Calculated properties

1. Cr8HfMo7F48 (R-3): r2SCAN+U bulk modulus B 29 GPa
2. MgBeSe2 (magnesium beryllium selenide) (I-42d, no. 122): DFT (r2SCAN) bulk modulus B 63 GPa
3. CBTSe (BaCu2SnSe4) (Ama2, no. 40): DFT (r2SCAN) bulk modulus B 41 GPa
4. SrTi2Bi2O (strontium titanium bismuth oxide) (P4/mmm, no. 123): DFT (PBEsol) bulk modulus B 73 GPa
5. Ti-W-Re compound TiW2Re (Immm, no. 71): DFT (PBEsol) bulk modulus B 282 GPa
6. Th-Pd-Al compound ThPd5Al2 (I4/mmm, no. 139): DFT (r2SCAN) bulk modulus B 154 GPa
7. K2Pd3S4 (potassium palladium sulfide) (Fddd, no. 70): DFT (r2SCAN) bulk modulus B 28 GPa
8. BHf3N2 (P-3m1, no. 164): DFT (r2SCAN) bulk modulus B 231 GPa